First-principles data

Task: estimate the r²SCAN result for tetragonal Ni8P in I4/mmm (remark: doubtful; without LO-TO splitting).
Answer: top zone-centre optical mode 296 cm^-1

Q: What does TPSS give for In substituting for Mg in MgBeSn2P4 in I-4 (1 in 4) (remark: doubtful: it includes the strain energy of another functional's geometry)?
A: The substitution energy is 1.53 eV.

Q: What does HISS+SOC give for a (010)-oriented orthorhombic Ta5Cr surface in Cmmm (thickness t = 13.6 Å)?
A: The computed E_g is 0.00 eV.

Task: estimate the r²SCAN result for a sheet of HfTeSe4 in C2/m (1 layer).
Answer: computed E_g 1.24 eV

Q: What does r²SCAN give for a (010)-oriented monoclinic CaPdGe surface in P21/c (thickness t = 5.7 Å)?
A: The near-Fermi-level density of states (DOS, window half-width ≈ 0.2 eV) is 0.567 states/eV per atom.

Task: estimate the HISS result for V3Cr in P4/mmm.
Answer: cell volume per atom 12.4 Å^3/atom

Task: estimate the PBEsol result for molybdenum at the zirconium position (MoZr) in trigonal ordered Hf1.5Zr0.5N in P-3m1 (1-in-6 replacement).
Answer: near-Fermi-level density of states (DOS, window half-width ≈ 0.4 eV) 0.656 states/eV per atom

Task: estimate the r2SCAN+SOC result for a neutral vacant aluminum site (VAl) (site 2 of 3) in tetragonal Sr2MgAu3Al4 in P-4m2 (supercell size: 30 atoms).
Answer: near-Fermi-level density of states (DOS, window half-width ≈ 0.4 eV) 0.482 states/eV per atom

Task: estimate the PBEsol result for a (0001)-oriented CrSi2-type TaGe2 surface (thickness t = 6.7 Å).
Answer: E_surf 2.08 J m-2

Task: estimate the EV93 result for a (010)-oriented orthorhombic CdZn4Se4Te surface in Imm2 (thickness t = 4.1 Å).
Answer: EA 2.97 eV

Q: What does LDA give for tetragonal Nb5Se4 in I4/m?
A: The near-Fermi-level density of states (DOS, window half-width ≈ 0.4 eV) is 0.568 states/eV per atom.

Q: What does LDA give for tin at the phosphorus position (SnP) (next to 4 Al) in trigonal GaAl5N3P3 in P3m1 (1-in-12 replacement) (remark: doubtful)?
A: The net spin magnetic moment per cell is 0.001 μB and the maximum local spin moment is 0.000 μB.

Task: estimate the r2SCAN+SOC result for the (100) surface of ScHf2Zn9 in C2/m (4.2 Å film) (remark: doubtful: it includes the strain energy of another functional's geometry).
Answer: E_surf 1.56 J m-2

Task: estimate the LDA result for a (11-20)-oriented rhombohedral La2NiZnO6 surface in R-3 (thickness t = 8.2 Å).
Answer: EA 5.91 eV

Q: What does PBEsol give for tetragonal RbAgI2 in I-4m2?
A: The computed lowest direct band-gap energy E_dir is 2.052 eV.

Task: estimate the r²SCAN result for a neutral vacant antimony site (VSb) (site 5 of 6) in monoclinic Ga2Al2AsSb3 in Cm (supercell size: 48 atoms).
Answer: average outward displacement of the defect's nearest neighbors -0.481 Å and largest displacement of a host atom 0.634 Å

Task: estimate the HSE06 result for indium at the mercury position (InHg) (site 5 of 5) in monoclinic Hg5Zn2Se2Te5 in Cm (1-in-15 replacement) (remark: doubtful: it includes the strain energy of another functional's geometry).
Answer: substitution energy 0.02 eV

Task: estimate the r²SCAN result for VCrFe5 in I4mm (remark: doubtful).
Answer: net spin moment 1.45 μ_B/atom

Task: estimate the HSE06 result for orthorhombic BaAl2S2Se2 in Cccm.
Answer: computed E_g 4.35 eV

Q: What does rev-vdW-DF2 give for sodium at the magnesium position (NaMg) in rhombohedral MgCN2 in R-3m (1-in-16 replacement) (remark: doubtful: it includes the strain energy of another functional's geometry)?
A: The substitution energy is 2.85 eV.

Task: estimate the M05 result for a neutral As vacancy (next to 2 Ga and 2 In) in In2Ga3PAs4 in Cm (30-atom cell) (remark: doubtful).
Answer: net spin magnetic moment per cell 0.500 μB and maximum local spin moment 0.098 μB

Q: What does r²SCAN give for a (110)-oriented cubic MnPd2In surface in Fm-3m (thickness t = 6.7 Å)?
A: The workfunction is 4.44 eV.

Q: What does PET-OMat-S (machine-learned potential) give for the (001) surface of Ti2ZnN in Cmcm (4.1 Å film)?
A: The E_surf is 1.59 J m-2.

Q: What does HSE06 give for a neutral Zn-on-Zr antisite in Zr3PtNi2Zn3 in P31m (27-atom cell)?
A: The near-Fermi-level density of states (DOS, window half-width ≈ 0.4 eV) is 0.517 states/eV per atom.